Calculated properties

We ran r²SCAN on a substitutional Pb impurity at the Sn site (PbSn) in tetragonal HfRh$_{6}$Sn in P4/mmm (site fraction 1/4) and found that its lattice parameter a is 3.930 angstrom, its lattice parameter c is 7.857 angstrom, its mean distance between the dopant and its 12 nearest neighbours is 2.812 angstrom and its change in cell volume per atom is 0.614 %.
When a substitutional Al impurity at the Ge site (AlGe) in trigonal Co$_{3}$GeMn$_{2}$ in P-3m1 (site fraction 1/6) is calculated with GGA-PBEsol, the lattice parameter a is 3.987 angstrom, the lattice parameter c is 9.778 angstrom, the mean distance between the dopant and its 8 nearest neighbours is 2.462 angstrom and the change in cell volume per atom is -0.193 %.
When a substitutional Ti impurity at the In site (TiIn) (next to 4 P) in tetragonal AlIn$_{4}$P$_{3}$Sb$_{2}$ in I-4m2 (site fraction 1/12) is calculated with HSE, the lattice parameter a is 4.302 angstrom, the lattice parameter c is 30.14 angstrom, the mean distance between the dopant and its 4 nearest neighbours is 2.493 angstrom and the change in cell volume per atom is -0.742 %.
We ran r²SCAN on a substitutional Sn impurity at the Al site (SnAl) (next to 4 N) in monoclinic Al$_{5}$AsN$_{4}$ in Cm (site fraction 1/15) and found that its lattice parameter a is 5.605 angstrom, its lattice parameter b is 17.00 angstrom, its lattice parameter c is 3.174 angstrom, its mean distance between the dopant and its 4 nearest neighbours is 2.078 angstrom and its change in cell volume per atom is 2.966 %.
We ran r²SCAN on tetragonal Al$_{5}$W$_{2}$ in P4/mbm and found that its lattice parameter a is 9.134 angstrom and its lattice parameter c is 2.722 angstrom.
When Mg14SiSb in P-6m2 is calculated with r²SCAN, the lattice parameter a is 6.246 angstrom and the lattice parameter c is 10.27 angstrom.
We ran r²SCAN on rhombohedral Cl$_{6}$Na$_{2}$SnSr in R3 and found that its lattice parameter a is 7.198 angstrom and its lattice parameter c is 18.87 angstrom.
We ran HSE06+D3 on TaSe2H in R3m and found that its lattice parameter a is 3.398 angstrom, its lattice parameter c is 20.26 angstrom, its volumetric mass density is 8.354 g/cc, its mean NN distance is 2.291 angstrom and its average spacing between neighboring layers is 6.755 angstrom.